DFT results

| Formula | Space group | Theory | Result |
|---|---|---|---|
| BaAgBi | P63/mmc | r²SCAN+rVV10 | electric field gradient (EFG) Vzz at barium nuclei 0.08 ×10²¹ V/m²; asymmetry parameter η of the Ba EFG tensor 0.00; magnitude of CQ(Ba) 0.464 MHz; highest nuclear quadrupole resonance frequency of barium 0.232 MHz; electric field gradient (EFG) Vzz at silver nuclei 15.2 ×10²¹ V/m²; asymmetry parameter η of the Ag EFG tensor 0.00 |
| P3TeO9 | Cc | r²SCAN | electric field gradient (EFG) Vzz at tellurium nuclei -105 ×10²¹ V/m²; asymmetry parameter η of the Te EFG tensor 0.05 |
| NiAg3Al6 | Pnnm | r²SCAN | electric field gradient (EFG) Vzz at nickel nuclei 2.06 ×10²¹ V/m²; asymmetry parameter η of the Ni EFG tensor 0.46; magnitude of CQ(Ni) 8.08 MHz; highest nuclear quadrupole resonance frequency of nickel 4.18 MHz |
| SrZnGa3 | I4mm | r²SCAN | electric field gradient (EFG) Vzz at strontium nuclei 2.35 ×10²¹ V/m²; asymmetry parameter η of the Sr EFG tensor 0.00; magnitude of CQ(Sr) 17.3 MHz; highest nuclear quadrupole resonance frequency of strontium 2.88 MHz; electric field gradient (EFG) Vzz at zinc nuclei -2.38 ×10²¹ V/m²; asymmetry parameter η of the Zn EFG tensor 0.00 |
| Nb2NiCu | P4/mmm | r²SCAN | electric field gradient (EFG) Vzz at niobium nuclei -2.39 ×10²¹ V/m²; asymmetry parameter η of the Nb EFG tensor 0.11; magnitude of CQ(Nb) 18.5 MHz; highest nuclear quadrupole resonance frequency of niobium 3.08 MHz; electric field gradient (EFG) Vzz at nickel nuclei -1.89 ×10²¹ V/m²; asymmetry parameter η of the Ni EFG tensor 0.00 |
| MgMnPd6 | P4/mmm, #123 | r²SCAN | electric field gradient (EFG) Vzz at magnesium nuclei 0.01 ×10²¹ V/m²; electric field gradient (EFG) Vzz at manganese nuclei -0.22 ×10²¹ V/m²; asymmetry parameter η of the Mn EFG tensor 0.00; magnitude of CQ(Mn) 1.74 MHz; highest nuclear quadrupole resonance frequency of manganese 0.523 MHz |
| Zr2Ta4Al3C3 | C2/c | r²SCAN | electric field gradient (EFG) Vzz at zirconium nuclei 4.45 ×10²¹ V/m²; asymmetry parameter η of the Zr EFG tensor 0.34; magnitude of CQ(Zr) 18.9 MHz; highest nuclear quadrupole resonance frequency of zirconium 5.56 MHz |
| La2RhAg | R-3m, #166 | r²SCAN | electric field gradient (EFG) Vzz at silver nuclei -0.02 ×10²¹ V/m² |
| LaRh2Pd3 | Cmmm, #65 | r²SCAN | electric field gradient (EFG) Vzz at lanthanum nuclei 9.02 ×10²¹ V/m²; asymmetry parameter η of the La EFG tensor 0.21; magnitude of CQ(La) 44.9 MHz; highest nuclear quadrupole resonance frequency of lanthanum 9.59 MHz; electric field gradient (EFG) Vzz at rhodium nuclei -2.50 ×10²¹ V/m²; asymmetry parameter η of the Rh EFG tensor 0.82 |
| NaAcTe2 | R-3m, #166 | r²SCAN+rVV10 | electric field gradient (EFG) Vzz at tellurium nuclei -0.69 ×10²¹ V/m²; asymmetry parameter η of the Te EFG tensor 0.00 |
| WNi5Rh2 | C2/m, #12 | r²SCAN | electric field gradient (EFG) Vzz at tungsten nuclei 8.63 ×10²¹ V/m²; asymmetry parameter η of the W EFG tensor 0.03; electric field gradient (EFG) Vzz at rhodium nuclei -3.74 ×10²¹ V/m²; asymmetry parameter η of the Rh EFG tensor 0.07 |
| CrV2O6 | P-1, #2 | r²SCAN+U | electric field gradient (EFG) Vzz at chromium nuclei -0.47 ×10²¹ V/m²; asymmetry parameter η of the Cr EFG tensor 0.70; magnitude of CQ(Cr) 1.72 MHz; highest nuclear quadrupole resonance frequency of chromium 0.926 MHz |
| YSeS | P21/c, #14 | r²SCAN | electric field gradient (EFG) Vzz at yttrium nuclei -3.71 ×10²¹ V/m²; asymmetry parameter η of the Y EFG tensor 0.52; electric field gradient (EFG) Vzz at selenium nuclei 37.7 ×10²¹ V/m²; asymmetry parameter η of the Se EFG tensor 0.05; electric field gradient (EFG) Vzz at sulfur nuclei -3.74 ×10²¹ V/m²; asymmetry parameter η of the S EFG tensor 0.32 |
| YAu4Ge2 | Cmmm, #65 | r²SCAN | electric field gradient (EFG) Vzz at yttrium nuclei -2.44 ×10²¹ V/m²; asymmetry parameter η of the Y EFG tensor 0.37; electric field gradient (EFG) Vzz at germanium nuclei 3.30 ×10²¹ V/m²; asymmetry parameter η of the Ge EFG tensor 0.16; magnitude of CQ(Ge) 15.6 MHz; highest nuclear quadrupole resonance frequency of germanium 2.60 MHz |
| LaSnSb2 | C2221, #20 | r²SCAN+rVV10 | electric field gradient (EFG) Vzz at lanthanum nuclei -3.73 ×10²¹ V/m²; asymmetry parameter η of the La EFG tensor 0.27; magnitude of CQ(La) 18.6 MHz; highest nuclear quadrupole resonance frequency of lanthanum 3.95 MHz; electric field gradient (EFG) Vzz at tin nuclei -5.74 ×10²¹ V/m²; asymmetry parameter η of the Sn EFG tensor 0.02 |
| K2YGaBr6 | R3, #146 | r²SCAN+rVV10 | electric field gradient (EFG) Vzz at yttrium nuclei 0.53 ×10²¹ V/m²; asymmetry parameter η of the Y EFG tensor 0.00; electric field gradient (EFG) Vzz at gallium nuclei 0.62 ×10²¹ V/m²; asymmetry parameter η of the Ga EFG tensor 0.00; magnitude of CQ(Ga) 2.54 MHz; highest nuclear quadrupole resonance frequency of gallium 1.27 MHz |